{"formula": "CoSi₂-on-CoSi₂(110) thermal ALD (Co/Si-terminated starting surface, Co₂(CO)₈ pulse then Si₂H₆ pulse)", "case": "doses: 10 Pa for 2 s then 100 Pa for 10 s, with 5 s purges", "xc": "a mean-field microkinetic model on optB88-vdW//rev-vdW-DF2 (worse than guessing on published processes)", "remark": "this model missed its lab check; growth from the precursor alone may be false; the model has no sink for the precursor's carbon, so any that stays limits growth; unlimited, CVD-like growth from an endless supply of gas, with solid C favoured; the amount may depend on the film's assumed reach", "net growth per cycle (GPC) of Co at 200 °C [atoms/nm²]": 34, "net growth per cycle (GPC) of Si at 200 °C [atoms/nm²]": 68, "net growth per cycle (GPC) of Co at 300 °C [atoms/nm²]": 72, "net growth per cycle (GPC) of Si at 300 °C [atoms/nm²]": 140, "net growth per cycle (GPC) of Co at 400 °C [atoms/nm²]": 290, "net growth per cycle (GPC) of Si at 400 °C [atoms/nm²]": 580}
{"formula": "thermal ALD of Co on Co(0001) from Co(Me-amd)2, then chd", "case": "doses: 10 Pa for 2 s then 100 Pa for 10 s, with 5 s purges, Me-amd: N,N'-dimethylacetamidinate, chd: 1,3-cyclohexadiene", "xc": "a mean-field microkinetic model on optB88-vdW//rev-vdW-DF2 (worse than guessing on published processes)", "remark": "this model missed its lab check; the model has no sink for the precursor's carbon, so any that stays limits growth; saturation is unsure, as dense layers rebuild the surface; no growth of Co, with solid C favoured; that may be false, as this functional puts deposition too far uphill", "net growth per cycle (GPC) of Co at 100 °C [atoms/nm²]": 0.00, "net growth per cycle (GPC) of Co at 200 °C [atoms/nm²]": 0.00, "net growth per cycle (GPC) of Co at 300 °C [atoms/nm²]": 0.00, "net growth per cycle (GPC) of Co at 400 °C [atoms/nm²]": 0.00}